Ga-site vacancy close to the HfO2/GaAs(110) interface, 1.1 Å into the GaAs from interface 2, the lower (110) face of GaAs against HfO2, at a site bonded to 3 As + 1 O
functional: TASK
remark: one site in one model; a metastable level in HSE06; includes a wider rearrangement of the stack; not converged with the cell's size; the same calculation in HSE06 missed its lab check
transition level above valence band of GaAs (-2/-3): 0.15 eV

interstitial O near the interface of Al2O3 on Ga-terminated GaAs(001), 2.4 Å into the GaAs from interface 2, the lower cation-terminated (001) face of GaAs against Al2O3, bonded to 1 As + 1 Ga at charge 0, bonded to 4 Ga at charge -2
functional: r2SCAN
remark: one site in one model; a metastable level in HSE06; its depth differs with its charge; the same calculation in HSE06 missed its lab check
transition level above valence band of GaAs (-1/-2): 0.03 eV